Formula, Symmetry, System, Theory, Remark, Binding energy to the dislocation in charge state +1 (positive = attractive) [eV], Binding energy to the dislocation in charge state 0 (positive = attractive) [eV]
Si (elemental silicon), Fd-3m, "Fe_i at the core of the undissociated 60° dislocation, Burgers vector 1/2⟨110⟩, line along ⟨110⟩, glide plane (111), core structure: glide set, with a 5/7 ring and its core atoms paired along the line, one defect per 15.4 Å of line", HSE06 on r²SCAN geometries, the same calculation in r2SCAN missed its lab check, 0.18, 0.27